Calculated properties

alpha-stannous sulfide, (110)-oriented surface, 7.6 Å thick by PET-OMAD-S (machine-learned potential) → surface energy 0.35 J m⁻²
AlGaN2 (P4/mmm, No. 123) by PBEsol → cell volume per atom 8.9 Å^3/atom
In4GaP3As2 (Cm), neutral P interstitial, 30-atom cell by PBE+D4 → theoretical widest gap in the density of states around E_F 0.300 eV, theoretical highest occupied to lowest unoccupied eigenvalue gap 0.000 eV
Co5Fe (P2/m, No. 10), (001)-oriented surface, 12.0 Å thick by PBEsol → density of states within about 0.2 eV of the Fermi energy 1.030 states/eV per atom, spin polarisation in the vicinity of the Fermi level -69.13 %, largest local magnetic moment (spin contribution) 2.466 μ_B
AsIn2P (Pmn2_1, No. 31) by GFN1-xTB (tight binding) → incompressibility 60 GPa
RuAl2 (I4/mmm), (110) surface, 13.4 Å film by rSCAN (remark: doubtful: it includes the strain energy of another functional's geometry) → surface energy 1.83 J m⁻²
GeN4Si2 (P2_1/m, No. 11), neutral Si-on-Ge antisite (Si_Ge), 28-site supercell by PBEsol → avg. 1NN radial relaxation around the defect (+ outward, − inward) -0.078 Å, maximum host-atom displacement 0.084 Å
ilmenite-type NaNbO3 (R-3) by r2SCANh → theoretical band-gap energy 5.29 eV [observed: NaNbO3 (Pbcm): band gap 3.4 eV (photoconductivity)]
CdCrSe2 (R3m) by PET-OMat-S (machine-learned potential) → ΔH_f -0.36 eV/atom
cubic aluminum monophosphide, (110)-oriented surface, 13.5 Å thick by PBEsol+D3 → theoretical direct band gap 1.336 eV [observed: bulk AlP (cubic, F-43m): smallest direct gap 3.6 eV (4.2 K, at Γ point)]
GaLa3 (Pm-3m, No. 221), (111)-oriented surface, 14.3 Å thick by LDA (VWN) → theoretical band-gap energy 0.00 eV [observed: bulk GaLa3 (Cu3Au type, Pm-3m): band gap 0 eV (a metal, no gap)]
MoN5W4 (P-6m2, No. 187), neutral N-site vacancy (V_N) (site 3 of 3), 40-atom supercell, referenced to the pure elements by r²SCAN → defect formation enthalpy ΔH_f 0.18 eV
In2SeTe (Cm, No. 8), two-dimensional crystal, 1L by PET-MAD-S 1.6+D3(BJ) (machine-learned potential) → cleaving energy 0.29 J m⁻²
tin(II) oxide (Pmn2_1, No. 31), two-dimensional crystal, 4-layer by PBE+D3(BJ) → average electron effective mass 0.31 mₑ
orthorhombic nickel monogermanide, (010)-oriented surface, 3.5 Å thick by PBEsol → work function Φ 4.88 eV
C2HfSi (P3m1, No. 156), La at the Hf position (La_Hf) (site 3 of 3), substituted fraction x = 1/12 by PBEsol → theoretical widest gap in the density of states around E_F 0.333 eV, theoretical highest occupied to lowest unoccupied eigenvalue gap 0.221 eV